Calculated properties

- Rh [Fm-3m], free-standing (100) slab, 0.76 nm thick,, 4-atomic-layer slab, ordered N adsorption on the top side at a coverage of 6.9 × 10¹⁴ atoms/cm², conduction along [011] at 300 K: RPBE on rescaled r2SCAN geometries (remark: not checked against measurements) ballistic conductance per unit width 12.4 G₀/nm, G_ballistic/A 1.24 ×10¹⁵ S/m², specific ballistic conductance (G/A) divided by its bulk value 0.549, (σ/τ)/(σ/τ)_bulk at equal constant τ 0.337
- Ir [Fm-3m], free-standing (111) slab, 1.11 nm thick,, 5-atomic-layer slab, ordered O adsorption on the top side at a coverage of 7.8 × 10¹⁴ atoms/cm², conduction along [10-1] at 300 K: PBEsol + non-self-consistent spin-orbit coupling on rescaled r2SCAN geometries (remark: not checked against measurements) G_ball/W (ΔEF = -0.2 eV) 18.4 G₀/nm, G_ball/W (ΔEF = -0.1 eV) 18.3 G₀/nm, G_ball/W (ΔEF = +0.1 eV) 17.8 G₀/nm, G_ball/W (ΔEF = +0.2 eV) 16.3 G₀/nm
- RuAl [Pm-3m], free-standing (110) slab, 2.95 nm thick,, at 300 K, for charge transport in the [001] direction in a slab of 14 atomic planes: DFT (r2SCAN) (remark: not checked against measurements; magnetic here, unlike the bulk, perhaps spuriously; functionals differ widely on its moments) ballistic conductance per unit width 45.0 G₀/nm, G_ballistic/A 1.18 ×10¹⁵ S/m², specific ballistic conductance (G/A) divided by its bulk value 0.931, (σ/τ)/(σ/τ)_bulk at equal constant τ 0.804, majority-spin fraction of the ballistic conductance 50 %
- Os [P63/mmc], free-standing (11-20) slab, 1.1 nm thick,, at 300 K, for charge transport in the [1-100] direction in a slab of 8 atomic planes: DFT (r2SCAN) (remark: not checked against measurements; the relaxation wasn't fully converged; magnetic here, unlike the bulk, perhaps spuriously; functionals differ widely on its moments) G_ball/W (ΔEF = -0.2 eV) 9.18 G₀/nm, G_ball/W (ΔEF = -0.1 eV) 9.90 G₀/nm, G_ball/W (ΔEF = +0.1 eV) 9.08 G₀/nm, G_ball/W (ΔEF = +0.2 eV) 9.18 G₀/nm
- CoSi2 [Fm-3m], free-standing (100) slab, 0.71 nm thick,, 5 atomic layers, Si-terminated on both sides, ordered H adlayer of 7.1 atoms/nm² on the top surface, T = 300 K, transport along [001]: DFT (r2SCAN) (remark: not checked against measurements) ballistic conductance per unit width 6.59 G₀/nm, G_ballistic/A 0.721 ×10¹⁵ S/m², specific ballistic conductance (G/A) divided by its bulk value 0.910, (σ/τ)/(σ/τ)_bulk at equal constant τ 0.714, ballistic conductance normalized to the clean-film value in the same crystallographic direction 0.820
- MoP [P-6m2], free-standing (10-10) slab, 0.84 nm thick,, 6 atomic planes, asymmetric terminations, P-terminated upper surface with an ordered array of 9.7 H adatoms per nm², 300 K, current parallel to [1-210]: RPBE on rescaled r2SCAN geometries (remark: not checked against measurements) G_ball/W (ΔEF = -0.2 eV) 5.92 G₀/nm, G_ball/W (ΔEF = -0.1 eV) 6.12 G₀/nm, G_ball/W (ΔEF = +0.1 eV) 7.87 G₀/nm, G_ball/W (ΔEF = +0.2 eV) 6.82 G₀/nm
- Ru [P63/mmc], free-standing (0001) slab, 1.71 nm thick,, 8-atomic-layer slab, ordered H adsorption on the top side at a coverage of 7.9 × 10¹⁴ atoms/cm², conduction along [11-20] at 300 K: PBEsol on rescaled r2SCAN geometries (remark: not checked against measurements) G_ball/W (ΔEF = -0.2 eV) 30.0 G₀/nm, G_ball/W (ΔEF = -0.1 eV) 30.3 G₀/nm, G_ball/W (ΔEF = +0.1 eV) 30.9 G₀/nm, G_ball/W (ΔEF = +0.2 eV) 33.2 G₀/nm
- NiAl [Pm-3m], free-standing (110) slab, 3.04 nm thick,, at 300 K, for charge transport in the [001] direction in a slab of 15 atomic planes: RPBE on rescaled r2SCAN geometries (remark: not checked against measurements) G_ball/W (ΔEF = -0.2 eV) 37.0 G₀/nm, G_ball/W (ΔEF = -0.1 eV) 36.2 G₀/nm, G_ball/W (ΔEF = +0.1 eV) 35.3 G₀/nm, G_ball/W (ΔEF = +0.2 eV) 34.7 G₀/nm